1. ordered Zr0.25Ti0.75O2 (P2, monoclinic), neutral Ti vacancy (site 1 of 3), 24-atom supercell, elemental reference states: MACE-MPA-0 (machine-learned potential) E_f 14.70 eV
2. Ir1 Sc1 Si3 (I4mm, tetragonal), (1 0 0) face, 6.1 Å slab: DFT-PBEsol mean nearest-neighbour (NN) spacing 2.417 Å, distance between the top and bottom atomic planes of the slab 4.335 Å, minimum atomic pair distance r_min 2.250 Å
3. Al1 Fe3, (110) surface slab, approximately 8 Å thick, with Li on the outermost Fe sites: DFT-PBEsol density of states N(E) averaged over approximately EF ± 0.2 eV 0.770 states/eV per atom, degree of spin polarisation around EF -26.26 %, highest spin moment of any atom 2.161 μ_B
4. Hf1 S2 (I-42d, tetragonal), (1 1 0) face, 7.8 Å slab: DFT-PBE (remark: doubtful: the cells may differ in a second way, such as a distortion that only some of them made, so their differences needn't come from the stated change) surface energy per unit area -0.08 J/m2
5. ZrSn2GeO8 (I-4): DFT-PBEsol (remark: doubtful: the cell and its end members may not have kept one structure) ΔH_mix relative to Zr3GeO8 (I-42m) and Sn3GeO8 (I-42m) 6.657 meV/atom
6. Ge3 N4 (I-43d, cubic): DFT (LDA) atomic volume 10.9 Å³/atom
7. 2H-SnS2 (P-3m1), Bi substituting for Sn, under -2.4% of biaxial strain in the (0001) plane, 1 in 9: DFT (LDA) calculated largest eigenvalue gap in the neighborhood of the Fermi level 0.630 eV, calculated HOMO-LUMO gap 0.000 eV; vs observed: undoped SnS2 (berndtite, P-3m1): band gap 2.1 eV
8. C2 Si1 Ta1 (P3m1, trigonal), neutral Si-on-C antisite (site 5 of 6), 36-atom supercell, elemental reference states: DFT-PBE (remark: doubtful: it includes the strain energy of another functional's geometry) E_f 2.46 eV